## amorphous InGaZnO4 cooled from the melt at 270 K/ps, In atom (with a share of the trapped electrons; neighbours O at 2.19 and 2.21 Å; nearest metal Zn at 3.09 Å; 3.0 Å from the defect) at interstitial H (charge -1; as a hydroxyl; nearest metals Ga at 2.6 Å, Zn at 2.6 Å, Ga at 2.7 Å, Zn at 2.7 Å and In at 3.0 Å)
LAK on r2SCAN geometries results
remark: such values missed their lab check, which had only other elements; a learned potential made the glass; it may ionize in a larger cell; metals trap two of the electrons, and in HSE06 such forms are almost never as stable as charge +1; includes a lasting rearrangement of the glass; the sign means little, as η is near 1
¹¹⁵In quadrupolar coupling constant C_Q: -351 MHz
quadrupolar asymmetry parameter η_Q: 0.95